HSE06 run on Ni6Zn2Ge [#189] finished: theoretical Eg = 0.00 eV
r²SCAN run on ordered Cd0.8Hg0.2O(001) slab [#87], 9.4 Å slab (remark: doubtful: the average over energy may be far from the value at the Fermi level itself, and can even change the other way) finished: average DOS within approximately ±0.2 eV of the Fermi level = 0.274 states/eV per atom
PBEsol run on La2ScFeO6 [#2], neutral La-site vacancy, pure-element reservoirs, 30-atom supercell (remark: not the ground state) finished: defect formation enthalpy ΔHf = 7.51 eV
HSEsol run on CaZnGa3(100) slab [#107], 4.1 Å slab (remark: doubtful: it includes the strain energy of another functional's geometry) finished: surface energy σ = 0.97 J m⁻²
vdW-DF-cx run on Mg3Ga2GeO8 [#8], neutral Ga-site vacancy (site 1 of 2), pure-element reservoirs, 28-atom supercell (remark: doubtful: it includes the strain energy of another functional's geometry) finished: defect formation enthalpy ΔHf = 8.76 eV
DD-r²SCANH run on RbCrC2O6 [#148], B dopant on a C site, 1 out of 8 finished: theoretical largest spacing between adjacent energy levels near the Fermi level = 3.566 eV, theoretical energy separation between the highest filled and lowest empty states = 2.564 eV, total spin moment per cell = 11 μB, largest on-site spin moment = 2.648 μB
v2-sregTM run on ordered ScSbSe1.5Te1.5, 2D form (remark: doubtful) finished: valence band maximum below the vacuum level = 5.06 eV
r²SCAN+rVV10 run on Pd6AgSb [#123], neutral O interstitial defect, 32 atoms/cell finished: average DOS within approximately ±0.4 eV of the Fermi level = 0.677 states/eV per atom